Computed values

Crystal	Space group	System	Functional	Result
CaClFeO2	C2/m	at T = 300 K	r2SCAN+U	cubic forces at classical thermal displacements percent of harmonic 18; four phonon percent of heat carrying phonons scattering 10; tunnelling percent of conductivity 6
Ag2BeGeSe4	I-4	conduction-band electrons	r2SCAN + spin-orbit coupling	Seebeck coefficient at 900 K (doping 1e+18 per cm³) -468 μV/K; Seebeck coefficient at 900 K (doping 1e+19 per cm³) -286 μV/K; Seebeck coefficient at 900 K (doping 1e+20 per cm³) -164 μV/K; Seebeck coefficient at 900 K (doping 1e+21 per cm³) -72 μV/K
Ba3TiMo2O9	C2	-	r2SCAN+U and PBEsol+U	strongest infrared line 258 cm-1; strongest infrared line's intensity 6094 km/mol; total infrared intensity 25672 km/mol; highest polar longitudinal frequency 735 cm-1
AsGa3S3	Cm	-	r2SCAN	refractive indices for light polarised (at θ = 30° from z and φ = 0° from x) 2.508; refractive indices for light polarised (at θ = 60° from z and φ = 180° from x) 2.562; refractive indices for light polarised (along b) 2.607